Calculated properties

scandium iridium silicide ScIr3Si7 (R-3c), (11-23) surface plane, top layer Si, then Sc and, on the other side, top layer Si, then 2 Si by r2SCAN meta-GGA -> mean surface energy 1.60 J/m², mean tensile surface stress averaged over directions 2.5 N/m